WCr2Si6 [C222]; GGA-PBE (remark: doubtful: it includes the strain energy of another functional's geometry); formation energy: -0.30 eV per atom
BiVP2Br2 [Pm]; r²SCAN; max. atomic spin moment ms: 0.768 μ_B
ordered In6P3As1.5Sb0.5Bi [P1]; PET-OMat-S (machine-learned potential); S-wave velocity of the polycrystalline material: 2.073 km/s; Debye temperature from elastic constants: 221.1 K
Ta2MoWS8, sheet; optB88-vdW; DOS within ~0.4 eV of EF: 0.406 states/eV per atom; mixing energy relative to isostructural TaWS4 and TaMoS4 sheets: -0.889 meV atom⁻¹
zinc-blende InAs [F-43m], neutral In interstitial, 32-atom cell, As-rich; r²SCAN (remark: doubtful: it includes the strain energy of another functional's geometry); defect formation enthalpy ΔHf: 4.18 eV
LuLaTe6 [Amm2], sheet, 2 layers; PBE+D3(BJ) (remark: doubtful); WF: 4.79 eV
ZrPCl [P3m1], sheet, 1 layer; PET-OMAD-S+D3(BJ) (machine-learned potential); cleaving energy: 0.57 J m-2
NbZrTi2Si4 [Pm], Ge substitutional on Si (Ge_Si) (site 1 of 4), 12.5% Ge; GGA-PBEsol; DOS within ~0.4 eV of EF: 0.440 states/eV per atom
tantalum disilicide, (0001) film, about 9 Å thick, with Nb for the outermost Ta; GGA-PBEsol; calculated bandgap: 0.00 eV
Mg2SnZn9O12 [P31m]; MACE-MPA-0 (machine-learned potential); S-wave velocity of the polycrystalline material: 2.196 km/s; Debye temperature from elastic constants: 315.7 K
ScAl2P3 [P-6m2], Se substituting for P (next to 6 Al), 1 in 12; GGA-PBE; energy of substitution: -0.62 eV
cobalt blue (CoAl2O4), neutral Al-site vacancy (V_Al), 28-atom cell; HSE; calculated energy gap between occupied and unoccupied states: 0.000 eV